Calculated properties

Formula & Space group & System & Theory & Bader charge on Te [e] & Shortest tellurium-copper distance [angstrom] & Dilation normal to the plane of the sheet [angstrom] \\
\hline
cubic Cu & Fm-3m, no. 225 & cleavage fracture on a (111) plane decorated with Te_Cu substitutional defects, Te in the uncleaved crystal, Te areal density 4.52 nm⁻², i.e. 1 per 4 primitive 2D cells, uncharged cell, interlayer spacing 2.06 Å at the cut & DFT-r2SCAN & -0.08 & 2.527 & 0.35 \\